DFT results

HISS predicts that Pb₄MnSe₂Te₃ [I4mm, no. 107] (remark: not the ground state) has a computed band gap of 1.0 eV.

DFT-r2SCAN gives Ca4SiGe3 [Cm] (on the lattice of Sr4SiGe3) an elastic Debye temperature of 304.3 K.

MVS predicts that Sn₃Si₂GeN₈ [Cm, no. 8] (external pressure of 5 GPa) has a computed band gap of 2.1 eV.

PBEsol+D3(BJ) gives Ca₂MgO₃ [P-3m1, no. 164] a hole mass (harmonic mean over directions) of 0.878 m_e, a shear modulus (Hill average) of 91.33 GPa, a Young's modulus (Hill average) of 222.6 GPa, an elastic constant C11 of 242.7 GPa and an elastic constant C12 of 76.89 GPa.

mTASK predicts that ZrCrSi₄C₆ [Pmm2, no. 25] has a density of states within about 0.4 eV of the Fermi level of 0.106 states/eV per atom, a spin polarisation near the Fermi level of 79.36 % and a largest spin moment on one atom of 2.265 μB.

DFT-PBEsol gives manganese hexafluorotitanate (MnTiF₆) [Fm-3m, no. 225] (biaxially strained by -1% in the (111) plane) a lattice constant a of 7.889 Å, a density of 2.934 g/cm³, a mean distance to the nearest neighbour of 1.899 Å, a shortest distance from Mn to its first shell of neighbours of 2.070 Å, a longest distance from Mn to its first shell of neighbours of 2.070 Å and a strain normal to the (111) plane of 1.432 %. When unstrained MnTiF6 (VF3 type, R-3c) is measured, the density is 3.09 g/cm³ (powder, X-ray density).

SevenNet-0 (machine-learned potential) gives Pd₄NiAgIn₆ [I4/mmm, no. 139] a formation energy of -0.3 eV per atom.

r2SCAN+rVV10 predicts that TiNi2Si6 [P-3m1] (-1% biaxial strain in the (0001) plane) has a computed band gap of 0.0 eV.

r2SCAN+D4 predicts that C₇H₅NS₅ [P-1, no. 2] (under uniaxial strain of -1.5% in the [100] direction) (remark: doubtful) has a hole mass (harmonic mean over directions) of 1.708 m_e.

DFT (LDA) predicts that MgPt2Al [P4/mmm] (remark: doubtful: it includes the strain energy of another functional's geometry) has a formation energy of -1.0 eV per atom.

rVV10 predicts that NiSb₂Se₆ [C2/m, no. 12] has a formation energy of -0.1 eV per atom.

MACE-MPA-0+D3(BJ) (machine-learned potential) predicts that Cu₂ZnI₄ [Fmm2, no. 42] has a shear modulus (Hill average) of 11.85 GPa, a Young's modulus (Hill average) of 30.71 GPa, an elastic constant C11 of 33.53 GPa, an elastic constant C12 of 20.92 GPa, an elastic constant C13 of 20.20 GPa and an elastic constant C33 of 35.60 GPa.

vdW-DF2 gives Au₉CuAg₂ [Cmmm, no. 65] a density of states within about 0.4 eV of the Fermi level of 0.274 states/eV per atom.

DFT-PBEsol predicts that Y2Ga3 [Cmcm] has a density of states within about 0.2 eV of the Fermi level of 0.622 states/eV per atom, a shear modulus (Hill average) of 53.29 GPa, a Young's modulus (Hill average) of 129.9 GPa, a Poisson's ratio (Hill average) of 0.219, a longitudinal speed of sound in a polycrystal of 4.973 km/s and a transverse speed of sound in a polycrystal of 2.983 km/s.

DFT-r2SCAN predicts that HfFe₄Cu [F-43m, no. 216] has a bulk modulus of 154 GPa.

r2SCAN+rVV10 gives tetraphosphorus triselenide (P₄Se₃) [R-3m, no. 166] a volume of 21 Å³ per atom.

DFT-r2SCAN gives Al4InP2Sb3 [Imm2] (+1.5% uniaxial strain along [001]) (remark: doubtful) an electron effective mass of 0.40 electron masses.

SevenNet-l3i5 (machine-learned potential) gives CrPtPdNi [P2/m, no. 10] (biaxially strained by +1.6% in the (010) plane) a volume of 14 Å³ per atom.

DFT-PBEsol predicts that CuFeBr₂I₂ [P1, no. 1] has an elastic Debye temperature of 122.1 K.

TM predicts that MoCo₄Pt [F-43m, no. 216] (remark: doubtful) has a magnetic moment of 0.9 μB per atom.

DFT-HSE06 gives WSn₃Se₈ [P3m1, no. 156] (remark: doubtful: the average over energy may be far from the value at the Fermi level itself, and can even change the other way) a density of states within about 0.4 eV of the Fermi level of 0.130 states/eV per atom.

HSE06+D3 predicts that LaClAt₂ [R3m, no. 160] has a computed band gap of 2.9 eV.

PET-OMAD-S (machine-learned potential) gives Ca₂SnSiP₄ [I-4, no. 82] (remark: without LO-TO splitting) a highest zone-center phonon of 492 cm⁻¹.

DFT-HSE06 predicts that Sc₇BiO₄Te₈ [I4mm, no. 107] has a density of states within about 0.4 eV of the Fermi level of 0.119 states/eV per atom.

DFT-r2SCAN gives B₅AlP₅As [P3m1, no. 156] (uniaxial strain ∥ [11-20]: +3%, transverse dimensions constant) a computed band gap of 0.0 eV.

LDA (VWN) gives TiCoCu [I4mm, no. 107] (biaxially strained by +2.4% in the (001) plane) a computed band gap of 0.0 eV.

MS1 predicts that CoSb2-type iridium pernitride (under uniaxial strain of -0.5% in the [010] direction) has an electron effective mass of 1.47 electron masses.

LAK predicts that MgPbSe₂ [C2/m, no. 12] has a computed band gap of 1.4 eV.

PBEsol+DMFT gives BiFeO3 [P4mm] (-1.5% uniaxial strain along [100]) a computed band gap of 1.9 eV.

DFT-PBEsol gives Co₂PtNi₂Al₅ [P4mm, no. 99] (P4mm chemical order, 9% hetero-pairs) a volume of 12 Å³ per atom.

DFT-HSE06 gives Ta2Mo5 [I4/mmm] a computed band gap of 0.0 eV.

PET-OMat-S (machine-learned potential) gives dinickel germanide (Ni₂Ge) [P-62m, no. 189] a volume of 12 Å³ per atom.